Calculated properties

- Si: silicon with 2 C and 1 O added, and 1 Si removed, structure 19d19f: PBEsol energy from the start -1.41 eV